Within MACE-MPA-0 (machine-learned potential), monoclinic Ti3MoAl4 (space group #5) (remark: without LO-TO splitting) is found to have a maximum zone-center phonon frequency (no LO-TO splitting) of 321 1/cm.
Within DFT-PBEsol, orthorhombic GeSi5 (space group #44) (remark: without LO-TO splitting) is found to have a maximum zone-center phonon frequency (no LO-TO splitting) of 499 1/cm.
Within PET-OMAD-S (machine-learned potential), trigonal Pt3Au2 (space group #164) (biaxial ε_∥ = +2%, (11-20) plane) (remark: without LO-TO splitting) is found to have a maximum zone-center phonon frequency (no LO-TO splitting) of 149 1/cm.
Within hybrid DFT (HSE06), YRhCoP2 (space group I-4m2) (remark: not the ground state; without LO-TO splitting) is found to have a maximum zone-center phonon frequency (no LO-TO splitting) of 408 1/cm.